| formula | space group | case | theory | remark | result |
|---|---|---|---|---|---|
| atomic N adsorbed on GaN(0001), with three F for every four top Ga atoms | - | 0.95/nm² coverage | r2SCAN+rVV10 | the slab has an unscreened polarization field; a bond of the surface opens | shortest bond from adsorbate N to surface Ga 1.92 Å; shortest bond from adsorbate N to surface N 1.36 Å |
| ZrO2 (polar orthorhombic, No. 29) doped with La and Ta on 6.25% and 6.25% of the cation sites respectively | - | (001) layer under equibiaxial strain of 0%, one Zr28La2Ta2O64 special quasi-random cell, domain-wall-free switching through Pbcm with oxygen displaced across the cation layers | r2SCAN+rVV10 | not checked against measurements | switching barrier 123.6 meV per formula unit; energy of the reversed state relative to the start, with the dopants left in place -0.4 meV per formula unit; spontaneous polarization (half the charge switched along c) 67.7 μC/cm² |
| m-HfO2 | - | carbon–zirconium complex (C(O)–Zr(Hf)), charge +1, spin 1/2, on the O site with 3 Hf at a mean 2.08 Å, about C1 symmetry, nucleus: Hf with 7 O at 2.04 to 2.24 Å, 3.14 Å from the atom with the most spin | HSE06 hybrid DFT | the isotropic part lacks core polarization | principal ¹⁷⁷Hf hyperfine value (smallest in size) 25.5 MHz; principal ¹⁷⁷Hf hyperfine value (middle in size) 25.9 MHz; principal ¹⁷⁷Hf hyperfine value (largest in size) 31.3 MHz |
| ordered Hf0.5Zr0.5O2 | Pc, No. 7 | gallium–nitrogen complex (Ga(Hf)–N(O)), polar orthorhombic phase, Hf and Zr in alternate (001) planes, charge -1, spin 1/2, on the O site with 2 Hf and 1 Zr at a mean 2.11 Å, about C1 symmetry, nucleus: Hf with 6 O at 2.03 to 2.29 Å and 1 N at 2.22 Å, 2.22 Å from the atom with the most spin | PBEsol on HSE06 geometries | this charge is never the stable one; the isotropic part lacks core polarization | isotropic ¹⁷⁷Hf hyperfine coupling a -16.6 MHz; axial ¹⁷⁷Hf hyperfine coupling b (A∥ = a + 2b) -0.61 MHz |